Simulation summary

Task: estimate the r2SCAN meta-GGA result for Y₂VB₆ (P6/mmm).
Answer: second-order elastic constant C11 377 GPa, second-order elastic constant C12 55.8 GPa, second-order elastic constant C13 103 GPa, second-order elastic constant C33 324 GPa and second-order elastic constant C44 175 GPa

Q: What does r2SCAN meta-GGA give for Ba₅InGa₂ (I4/mcm)?
A: The average volume per atom is 42.5 A^3/atom.

Q: What does r2SCAN meta-GGA give for Ca₃Ni₃Zn₈ (Immm)?
A: The real dielectric function ε1(633 nm) is -11 and the imaginary dielectric function ε2(633 nm) is 17.

Q: What does r²SCAN+rVV10 give for Tl₄ZrS₄ (P1̄)?
A: The second-order elastic constant C44 is 12.9 GPa, the second-order elastic constant C55 is 11.1 GPa, the second-order elastic constant C66 is 13.7 GPa, the second-order elastic constant C14 is -0.9 GPa, the second-order elastic constant C15 is -0.2 GPa and the second-order elastic constant C16 is 6.5 GPa.